Task: estimate the LDA result for IrPt2B2 (space group No. 166).
Answer: calculated band-gap energy 0.00 eV

Q: What does r²SCAN+rVV10 give for half-Heusler ScPdSb?
A: The shear modulus is 52 GPa and the elastic modulus (E) is 135 GPa.